According to BSE on r2SCAN, Sm₃GaO₆ (Cmc2₁) (element: O, site: O4) has a Bethe-Salpeter exciton binding energy E_b of the first O 1s absorption peak of 0.5 eV and a X-ray linear dichroism (XLD) at the oxygen K edge of 1.16 Mb.

At the BSE on r2SCAN level, LuYO₂(O₂) (Cm) (element: O, site: O3) shows a Bethe-Salpeter exciton binding energy E_b of the first O 1s absorption peak of 4.5 eV and a X-ray linear dichroism (XLD) at the oxygen K edge of 16.26 Mb.

According to BSE on r2SCAN, In2Si2O7 (C2/m) (element: O, site: O2) has a Bethe-Salpeter exciton binding energy E_b of the first O 1s absorption peak of -0.1 eV and a X-ray linear dichroism (XLD) at the oxygen K edge of 2.53 Mb.

At the BSE on r2SCAN level, LaVO4 (P21/c) (element: O) shows a Bethe-Salpeter exciton binding energy E_b of the first O 1s absorption peak of 2.6 eV and a X-ray linear dichroism (XLD) at the oxygen K edge of 2.79 Mb.